Computed values

PBEsol at r2SCAN's lattice predicts that a Na substitutional on Zn next to interstitial Li in wurtzite ZnO (Cs geometry, charge q = 0) (remark: the structure may be metastable in r2SCAN) has a ⟨d(Li–O)⟩ over 2 O neighbors of the defect Li of 1.870 Å.